We ran r²SCAN+rVV10 on Rh on Ir(111) in pseudomorphic registry (film thickness of 2 monolayers) and found that its surface work function is 5.21 eV, its minimum first-layer–substrate Ir distance is 2.68 Å, its q_Bader per atom (first layer) is 0.09 e, its absolute Hirshfeld spin moment per atom of the top layer is 0.42 Bohr magnetons and its top-layer ε_d relative to E_F is -1.83 eV.